First-principles data

compound & space group & system & functional & remark & result \\
\hline
MnRh6Ga & Pmmm & Si substituting for Ga, 1 in 4 & DFT (PBEsol) & - & density of states within about 0.4 eV of the Fermi level 1.020 states/eV per atom; net spin moment of the cell 0.001 μB; largest spin moment on one atom 2.650 μB \\
K$_3$Ag$_2$F$_7$ & No. 68 & - & MS-PBEl & - & density of states within about 0.4 eV of the Fermi level 0.249 states/eV per atom \\
CoNi2B & P1 & - & r2SCAN meta-GGA & - & density of states within about 0.4 eV of the Fermi level 0.769 states/eV per atom; spin polarisation near the Fermi level -48.54 %; largest spin moment on one atom 1.835 μB \\
Pd3Sb2 & Ibam & neutral Sb vacancy, 30-atom cell & HSE06 hybrid DFT & - & density of states within about 0.4 eV of the Fermi level 0.337 states/eV per atom \\
Pb$_2$ZrNbO$_6$ & No. 160 & Pb-site Au (site 1 of 2), 1/8 substitution & r2SCAN meta-GGA & - & density of states within about 0.4 eV of the Fermi level 0.273 states/eV per atom \\
Ba$_3$Pt$_7$B$_2$ & No. 12 & B-site Ga, 1/6 substitution & HSE12 & - & density of states within about 0.4 eV of the Fermi level 0.203 states/eV per atom \\
L21 ZrRu$_2$Sn & - & neutral vacancy on the Sn sublattice, simulation box of 32 atoms & TPSS & - & density of states within about 0.4 eV of the Fermi level 0.631 states/eV per atom \\
ScRh$_2$Pt$_2$In$_3$ & No. 8 & - & HSE06 hybrid DFT & doubtful: the cells may differ in a second way, such as a distortion that only some of them made, so their differences needn't come from the stated change & density of states within about 0.4 eV of the Fermi level 0.276 states/eV per atom \\
CrCo3 & P4/mmm & Zn substituting for Co (next to 8 Co and 4 Cr), 1 in 24 & DFT (PBEsol) & - & density of states within about 0.4 eV of the Fermi level 1.327 states/eV per atom; spin polarisation near the Fermi level -20.22 %; net spin moment of the cell 24.19 μB; largest spin moment on one atom 1.537 μB \\
Zr$_2$Cu$_2$P$_3$ & No. 2 & P-site Sb (next to 4 Cu and 3 Zr), 1/12 substitution & GAM & - & density of states within about 0.4 eV of the Fermi level 0.385 states/eV per atom \\
Au$_3$In$_3$S$_3$Te$_2$Se & No. 8 & - & GAM & doubtful: this method may have relaxed the cell to another structure than the given one & density of states within about 0.4 eV of the Fermi level 0.278 states/eV per atom; energy of mixing from AuInSTe and AuInSSe in the R3m structure -1.697 meV/atom \\
Ni$_6$In$_2$SnSb & No. 3 & - & optB88-vdW & - & density of states within about 0.4 eV of the Fermi level 0.603 states/eV per atom \\